HSE06 run on CrCu8 (space group I4/mmm), (001) surface, 3.6 Å film finished: calculated bandgap = 0.00 eV
HSE06 run on Sr2LiAgTe2F2 (space group P-4m2) finished: calculated bandgap = 2.80 eV